Computed values

Q: What does r2SCAN give for CaYB12 [P4/mmm]?
A: The CIE L* is 52, the a* is -5, the yellowness (b*) is -15 and the chroma C* is 16.

Task: estimate the r²SCAN+rVV10 result for Ba₄Pt₂Cl [R3̄m].
Answer: CIE L* 50, a* 21, yellowness (b*) 5 and chroma C* 22